Calculated properties

* rutile TiO2 (P42/mnm), Co on Ti's site, net spin 4 μB at charge -1 and 3 μB at charge -2: HSE06 + one-dimensional multiphonon theory (remark: the spin is unsure; depends on the cell's size; the host also self-traps holes; other routes probably dominate; depends on where the coupling is taken; such values missed their lab check badly, and real capture can be far faster) hole trapping cross-section at room temperature, direct multiphonon mechanism, trap charge -2 before capture 5.1e-19 cm², hole trapping cross-section at 150 K, direct multiphonon mechanism, trap charge -2 before capture 5.7e-19 cm², hole trapping cross-section at 450 K, direct multiphonon mechanism, trap charge -2 before capture 5.5e-19 cm², Cp (300 K, direct multiphonon capture, defect charge q = -2 before capture) 3.7e-12 cm³/s, Ea(σp) near 300 K, q = -2 before capture 0.00 eV
* gas-phase protolysis Mo(N(CH3)2)4 + CH3CH(CH3)OH → Mo(CH3CH(CH3)O)(N(CH3)2)3 + HN(CH3)2: ωB97X-D3(BJ) ΔSr(T = 298 K, P = 1 bar) -3.3 J/(mol K), ΣZPE(products) − ΣZPE(reactants) 4.3 kJ/mol
* reaction Ni(EtCp)2(g) + 5/3 (CH3)2NNH2(g) → Ni(s) + 7 C2H4(g) + 10/3 HCN(g): RPBE//rev-vdW-DF2 (remark: this method missed its lab check, putting depositions too far uphill) reaction energy (electronic) 4.12 eV, reaction Gibbs energy at 200 °C with all gaseous species at partial pressures of 1 bar -2.61 eV, reaction Gibbs energy at 300 °C with all gaseous species at partial pressures of 1 bar -3.85 eV, reaction Gibbs energy at 400 °C with all gaseous species at partial pressures of 1 bar -5.08 eV
* bare β-Si3N4 (0001) surface, surface Si atom (bonded to 3 N, and to O of the adsorbate; 0.3 Å below the adsorbate-free surface's top heavy atom) beside reacted HCOOH (split into OH (on Si) and CHO (on N and Si)), surface coverage 0.67 nm⁻²: PBEsol ΔSCF on r2SCAN+rVV10 geometries (remark: its lab check passed, but had no case like this; the surface is metastable, as it has a lower form; other products may be lower) BE(Si 2p3/2) relative to E_vac of the surface prior to adsorption (single-line experimental calibration) 106.99 eV, Si 2p3/2 chemical shift referenced to the substrate's own Si 2p3/2 line 0.26 eV
* H-covered Si(001)-2×1, strained by +3.0% in its plane, neutral N atom on Si's site, in-plane supercell area 2.51 nm²: r2SCAN+rVV10 (remark: this method missed its lab check; includes a rearrangement of the surface) E(top layer) − E(layer 9) -0.91 eV, E_seg(9→3), site below a dimer row, negative = favourable -0.61 eV, E_seg(9→4), inter-row site, negative = favourable 0.23 eV, segregation energy to the 4th atomic layer from the 9th, under a dimer row (negative = energetically favored) -0.30 eV
* hydroxylated monoclinic ZrO2 (-111) facet with 4.5 μ-OH groups per nm², N atom (in C4H13HfN2O; bonded to 2 C and Hf, and to Zr of the surface) of the adsorbed product of the step O-Hf(NMe2)3* + H2O → O-Hf(NMe2)2(OH)* + HNMe2 (earlier: Hf(NMe2)4 binds at O-H and loses NMe2 as HNMe2), surface coverage 0.75 nm⁻²: PBEsol ΔSCF on r2SCAN+rVV10 geometries (remark: its lab check passed, but had no case like this; the product may have lower forms) BE(N 1s) relative to E_vac of the surface prior to adsorption (single-line experimental calibration) 402.83 eV
* Al(CH3CH(CH2)CH3)2Cl adsorbed on Al/Cu-terminated η2-CuAl(001) (axes b < c < a): rev-vdW-DF2 ΔE_ZPE,ads -0.05 eV, net charge of the adsorbed species by Bader analysis -0.40 e, ΔWF on adsorption, 1.48 nm² per adsorbate -0.06 eV, highest harmonic wavenumber of the adsorbate 3005 1/cm
* Pca2₁ Hf0.25Zr0.75O2 with 6.25% Ti on the cation sites, 0 GPa, Zr23Hf7Ti2O64 quasirandom supercell, single configuration: PBEsol (remark: not checked against measurements) lattice parameter a 5.242 Å, b 5.023 Å, lattice constant c 5.050 Å
* zircon-type hafnium silicate, F–N defect pair (F_{O}–N_{O}), charge +1, spin 1/2, about Cs symmetry, nucleus: Hf with 6 O at 2.03 to 2.23 Å, 1 N at 2.28 Å and 1 F at 2.31 Å, 2.28 Å from the atom with the most spin: r2SCAN on HSE06 geometries ∫(ρ↑ − ρ↓) dV over the atom's Voronoi cell -0.012 electrons
* the gas-phase oxidative addition Pt(CH3)2(CO) + SiH2Cl2 → PtH(SiHCl2)(CH3)2(CO): ωB97X-D3(BJ) (remark: the bond is only partly broken in the product) Pt Hirshfeld charge (product) 0.31 e
* protonolysis reaction SiHCl(CH3)2(g) + HCl(g) → SiHCl2CH3(g) + CH4(g): ωB97M-V//ωB97X-D3(BJ) (remark: this method missed its lab check on activation energies) enthalpic barrier at 298 K from infinitely separated reactants along the singlet reaction path 152.0 kJ/mol
* a free-standing (001) film of 6 cation layers cut from polar orthorhombic (Pca21) Hf0.5Zr0.5O2, polar axis c, Hf and Zr in alternate planes, with 2 H2O taken up on each face per 26 Å² cell, faces named by its polarization as cut: r2SCAN+rVV10 (remark: not checked against measurements; the film left that phase as it relaxed, and what it became depends on the search) avg. O bond length (O CN = 3, positive polar face) 2.09 Å, mean QTAIM charge of O with 3 nearest-neighbour cations at the polarisation's positive face -1.30 e
* rhenium (P63/mmc), unsupported (10-10) film with a thickness of 0.48 nm, made, 4-atomic-layer slab, Re-terminated on both sides with an unrelaxed first interlayer spacing of 0.80 Å: r2SCAN relaxed interlayer distance between layers 1 and 2 from the top 0.666 Å, relaxed interlayer distance between layers 2 and 3 from the top 1.562 Å, relaxed interlayer distance between layers 3 and 4 from the top 0.666 Å
* α-cristobalite SiO2(101) surface with 4.9 single silanol groups per nm², band of the Mo-C stretch of C bonded to Mo and O (one mode per cell) at the reacting site after the step Mo(CO)6 → Mo(CO)5* + CO, 1.6 nm² per periodic cell: rev-vdW-DF2 (remark: the product may have lower forms) mean internuclear distance r of the bonds taking part in the stretch 1.970 Å
* clean Ru(0001) surface, band of the symmetric C-H stretch of CH2 bonded to N and Ru (mixed with the symmetric C-H stretch of CH3 bonded to N; one mode per cell) at the reacting site after the step NMe2* → MeN=CH2* + H* (earlier: NMe2 is adsorbed alone), 1.0 nm² per periodic cell: rev-vdW-DF2 (remark: the product may have lower forms) mean internuclear distance r of the bonds taking part in the stretch 1.109 Å
* t-HfO2:Gd (P42/nmc) with 6.25% Gd on the cation sublattice and 1.56% charge-compensating V_O on the O sublattice, lattice-matched to the polar phase's (001) plane under -1% biaxial strain, own minimum-energy orientation, cation disorder from a single Hf30Gd2O63 SQS: LDA (remark: the same calculation in r2SCAN+rVV10 missed its lab check; the tetragonal cell is distorted, and is tetragonal only on average) energy referenced to the polar Pca21 film 30.7 meV per formula unit
* silicon carbodiimide nitride (Aea2), W substituting for Si (W_{Si}): r2SCAN d_min(W–N), q = -2 1.72 Å, off-center displacement of W (charge state -2) 0.88 Å, d_min(W–N), q = -3 1.81 Å, off-center displacement of W (charge state -3) 0.87 Å, d_min(W–N), q = -4 1.81 Å, off-center displacement of W (charge state -4) 0.93 Å
* non-crystalline Ga-Zn oxide of metal composition Ga:Zn = 5:1, O atom (bonded to 3 Ga; 3.44 Å from the defect) at interstitial H (charge -1; as a hydroxyl; nearest metals Ga at 2.4 Å, Zn at 2.5 Å, Zn at 2.5 Å, Ga at 2.6 Å and Ga at 2.7 Å): HSE06 on r2SCAN geometries (remark: such values missed their lab check; a learned potential made the glass; metals trap two of the electrons; includes a lasting rearrangement of the glass) ¹⁷O quadrupolar coupling constant C_Q 5.22 MHz
* oxygen vacancy (V_O) close to the interface between amorphous Y2O3 and amorphous SiO2, layer: amorphous SiO2, distance from interface 1: 4.3 Å, bonded atoms: 2 Si: r2SCAN (remark: one site in one model; a metastable level in HSE06; not converged with the cell's size; the same calculation in HSE06 missed its lab check) (+2/+1) charge transition level above the a-Y2O3 VBM 1.90 eV
* product-side complex on the gas-phase ligand-exchange pathway from WBr5 + AlH(CH3)2 to WHBr4 + Al(CH3)2Br, spin-1/2 state: ωB97X-D3(BJ) Al–Br distance (bond formed in the reaction) 2.45 Å, Al-Br Mayer bond order (bond formed by the reaction) 0.59
* thermal ALD of iridium films on Ir(111) from IrH(PF3)4, with O2 as the second reactant, doses: 10 Pa for 2 s then 100 Pa for 10 s, with 5 s purges: a mean-field microkinetic model on r2SCAN+rVV10//rev-vdW-DF2 (worse than guessing on published processes) (remark: this model missed its lab check; self-limited growth) net Ir GPC at 100 °C 2.9 atoms/nm², net Ir GPC at 200 °C 3.2 atoms/nm²
* wurtzite aluminum nitride, Ti–Y defect pair (Ti_{Al}–Y_{Al}), charge 0, spin 1/2, about Cs symmetry, nucleus: Al with 4 N at 1.87 to 1.91 Å, 2.95 Å from the atom with the most spin, mean of 2 alike: r2SCAN on HSE06 geometries (remark: the isotropic part lacks core polarization) a_iso(²⁷Al) 3.03 MHz, axial part b of the aluminum-27 hyperfine interaction (A∥ = A_iso + 2b) 0.53 MHz
* isolated Al adatom on Au(111) under 1.5% biaxial compressive strain: PBEsol (remark: not checked against measurements) activation energy for adatom hopping along the easiest direction 0.113 eV, adatom–surface atom exchange barrier, Eex 0.367 eV
* grain-boundary diffusion of Cl in the bcc Mo Σ13 (431)[-111] symmetric tilt boundary: r2SCAN (remark: this method missed its lab check) Ea along [-111], with any defect formation energy included 0.80 eV, Ea along [2-57], with any defect formation energy included 2.51 eV, activation energy difference relative to bulk diffusion, along the easiest direction -2.27 eV, segregation-corrected activation energy difference, Qgb + E_seg − Q_bulk (easiest direction) -4.01 eV